DFT results

Nb2MnRh9 [P4/mmm, tetragonal] | DFT (r2SCAN) | site moments (Mn) 3.85 μB
1T-VSeS [P3m1] | r2SCAN+rVV10 | site moments (V) 1.12 μB | site moments (Se) -0.15 μB | site moments (S) -0.08 μB
MnVSbO6 [Pbcn, orthorhombic] | r2SCAN+U | site moments (Mn) 4.14 μB | site moments (V) 0.21 μB
CsCdRuCl6 [C2, monoclinic] | r2SCAN+rVV10 | site moments (Ru) 0.73 μB
TiNb14Ir [Cmmm] | DFT (r2SCAN) | site moments (Ti) 0.53 μB
Sc3NiSn2 [Pnma] | DFT (r2SCAN) | site moments (Ni) 0.11 μB
La2Ni3RhAs4 [P-4m2, tetragonal] | DFT (r2SCAN) | site moments (Rh) 0.42 μB
Li3MnBr6 [P21/c] | r2SCAN+U+rVV10 | site moments (Mn) 4.02 μB